Computed values

compound & case & functional & remark & result \\
\hline
the reaction Rh(CH2CHCHCH2)(Cp)* + O* → Rh(CH2CHCHCH2)* + cyclo[CH(O)CHCHCHCH]* on Rh(211) precovered with 7.9 O per nm² & 1.78 nm² cell & harmonic transition-state theory on RPBE//rev-vdW-DF2 & the layer rearranges into a higher form than its reference, and a lower one may exist; the surface itself rearranges; only an estimate, as no saddle converged; may be too fast, as any rise to the separated fragments isn't counted & log10 of the forward rate coefficient in s⁻¹ per surface site at 200 °C, for unit coverages of the reactants -30.8; log10 of the forward rate coefficient in s⁻¹ per surface site at 300 °C, for unit coverages of the reactants -23.1; log10 of the forward rate coefficient in s⁻¹ per surface site at 400 °C, for unit coverages of the reactants -17.8 \\
loss of one O atom from adsorbed CHC(CF3)(O)O to the Ir(100) surface, leaving CHC(CF3)O* and O* & - & harmonic transition-state theory on rev-vdW-DF2 & this method missed its lab check on barriers; the barrier may be too low, as DFT didn't follow the whole path & log10 k_f(200 °C) in s⁻¹ 11.7; log10 k_f(300 °C) in s⁻¹ 12.0; log10 k_f(400 °C) in s⁻¹ 12.2; log10 of the reverse reaction rate per site in s⁻¹ at unit coverages and 300 °C 5.8 \\
CH3OH* dissociation into CH3* and OH* on Mo(110) with 1.8 preadsorbed CH2CHCHCH2 per nm² & surface cell area 1.12 nm² & harmonic transition-state theory on RPBE//rev-vdW-DF2 & the layer has a lower arrangement that the search missed & log10 k_f(200 °C) in s⁻¹ 4.3; log10 k_f(300 °C) in s⁻¹ 6.0; log10 k_f(400 °C) in s⁻¹ 7.2; log10 of the reverse reaction rate per site in s⁻¹ at unit coverages and 300 °C -7.8 \\
CH2CN(ads) → CHCN(ads) + H(ads) on Al-terminated NiAl(100) & - & harmonic transition-state theory on optB88-vdW//rev-vdW-DF2 & the same calculation in rev-vdW-DF2 missed its lab check on barriers & log10 k_f(200 °C) in s⁻¹ -2.2; log10 k_f(300 °C) in s⁻¹ 0.7; log10 k_f(400 °C) in s⁻¹ 2.7; log10 of the reverse reaction rate per site in s⁻¹ at unit coverages and 300 °C 0.9 \\
AlH2* → AlH* + H* step on the (101) face of Al/Cu-terminated θ-CuAl2 & - & harmonic transition-state theory on optB88-vdW//rev-vdW-DF2 & the same calculation in rev-vdW-DF2 missed its lab check on barriers & log10 k_f(200 °C) in s⁻¹ 9.3; log10 k_f(300 °C) in s⁻¹ 10.0; log10 k_f(400 °C) in s⁻¹ 10.4; log10 of the reverse reaction rate per site in s⁻¹ at unit coverages and 300 °C 9.5 \\
reaction Ru(acac)2(CO)2* → Ru(acac)2(CO)* + CO* on Ru(10-15) precovered with 1.2 acac per nm² & 1.69 nm² cell, acac: acetylacetonate & harmonic transition-state theory on optB88-vdW//rev-vdW-DF2 & the same calculation in rev-vdW-DF2 missed its lab check on clean surfaces' barriers; may be too fast, as any rise to the separated fragments isn't counted & log10 k_f(200 °C) in s⁻¹ 9.2; log10 k_f(300 °C) in s⁻¹ 10.0; log10 k_f(400 °C) in s⁻¹ 10.6 \\
SiCl(ads) + H(ads) → HCl(ads) + Si(ads) on Co/Si-terminated CoSi2(110) & - & harmonic transition-state theory on optB88-vdW//rev-vdW-DF2 & the same calculation in rev-vdW-DF2 missed its lab check on barriers & log10 of the forward rate coefficient in s⁻¹ per surface site at 200 °C, for unit coverages of the reactants -6.4; log10 of the forward rate coefficient in s⁻¹ per surface site at 300 °C, for unit coverages of the reactants -2.8; log10 of the forward rate coefficient in s⁻¹ per surface site at 400 °C, for unit coverages of the reactants -0.4; log10 of the reverse reaction rate per site in s⁻¹ at unit coverages and 300 °C 8.1 \\
reaction Hf(NH3)CpCl* → Hf(NH2)CpCl* + H* on Hf/N-terminated HfN(100) & - & harmonic transition-state theory on r2SCAN+rVV10//rev-vdW-DF2 & the same calculation in rev-vdW-DF2 missed its lab check on barriers; the barrier may be too low, as DFT didn't follow the whole path & log10 k_f(200 °C) in s⁻¹ 8.1; log10 k_f(300 °C) in s⁻¹ 9.0; log10 k_f(400 °C) in s⁻¹ 9.6; log10 of the reverse reaction rate per site in s⁻¹ at unit coverages and 300 °C -9.6 \\
step in which adsorbed Al(C2H5)2 and adsorbed RuCl4 react to give adsorbed Al(C2H5)2Cl and adsorbed RuCl3 on Al/Ru-terminated RuAl(110) & - & harmonic transition-state theory on rev-vdW-DF2 & this method missed its lab check on barriers & log10 of the forward rate coefficient in s⁻¹ per surface site at 200 °C, for unit coverages of the reactants 7.6; log10 of the forward rate coefficient in s⁻¹ per surface site at 300 °C, for unit coverages of the reactants 8.4; log10 of the forward rate coefficient in s⁻¹ per surface site at 400 °C, for unit coverages of the reactants 9.1; log10 of the reverse reaction rate per site in s⁻¹ at unit coverages and 300 °C 9.9 \\
surface reaction MoBr4* + SiH3* → MoBr3* + SiH3Br* on the mixed Mo/Si-terminated (110) surface of tetragonal MoSi2 & - & harmonic transition-state theory on optB88-vdW//rev-vdW-DF2 & the same calculation in rev-vdW-DF2 missed its lab check on barriers & log10 of the forward rate coefficient in s⁻¹ per surface site at 200 °C, for unit coverages of the reactants 6.0; log10 of the forward rate coefficient in s⁻¹ per surface site at 300 °C, for unit coverages of the reactants 7.3; log10 of the forward rate coefficient in s⁻¹ per surface site at 400 °C, for unit coverages of the reactants 8.2; log10 of the reverse reaction rate per site in s⁻¹ at unit coverages and 300 °C 11.0 \\
reaction Co(tmeda)Cl2* → Co(tmeda)Cl* + Cl* on Co(0001) & tmeda: tetramethylethylenediamine & harmonic transition-state theory on r2SCAN+rVV10//rev-vdW-DF2 & the same calculation in rev-vdW-DF2 missed its lab check on barriers; a bond is so stretched that an adsorbate may be little more than its pieces; the path may not begin at the reactant's pose; it probably has a faster way to split; no saddle was found on the path; further bonds break past the saddle & log10 k_f(200 °C) in s⁻¹ 11.2; log10 k_f(300 °C) in s⁻¹ 11.7; log10 k_f(400 °C) in s⁻¹ 12.0 \\